Computed values

Ba3LaRh2O9 (P-3m1) | DFT-r2SCAN | elastic tensor component C$_{11}$ 224 GPa | elastic tensor component C$_{12}$ 103 GPa | elastic tensor component C$_{13}$ 98.9 GPa | elastic tensor component C$_{33}$ 173 GPa | elastic tensor component C$_{44}$ 65.3 GPa | elastic tensor component C$_{14}$ -2.7 GPa